InGaZnO4 [P2/m], W on In's site next to a vacancy of Zn, Ga and Zn ordered in rows, charge +2, spin 1/2, on the In site with 6 O at a mean 2.19 Å, about C1 symmetry, nucleus: Ga with 5 O at 1.87 to 2.18 Å, 1.87 Å from the atom with the most spin / PBEsol on HSE06 geometries (remark: not fully relaxed; the isotropic part lacks core polarization) / isotropic ⁶⁹Ga hyperfine coupling a -90.0 MHz / axial ⁶⁹Ga hyperfine coupling b (A∥ = a + 2b) -0.47 MHz